Computed values

Cr6PdS8 [R-3, rhombohedral] / r²SCAN / elastic constant (C15) -0.5 GPa
Zr4PN2S [P-6m2] / r²SCAN / elastic constant (C11) 294 GPa / elastic constant (C12) 116 GPa / elastic constant (C13) 129 GPa / elastic constant (C33) 334 GPa / elastic constant (C44) 142 GPa